Computed values

Experiment gives Cr3B4 (Immm) a work function of 3.14 eV (298 K).
Task: estimate the DFT (PBEsol) result for a (100)-oriented surface of orthorhombic Cr3B4 (Immm) (7.2 Å film) (remark: doubtful).
Answer: WF 4.80 eV

In experiments on Cd (P63/mmc), the work function is 4.22 eV (relatively uncertain, contact potential difference).
Task: estimate the RPBE result for a (0001)-oriented surface of hcp Cd (P63/mmc) (7.9 Å film).
Answer: WF 3.79 eV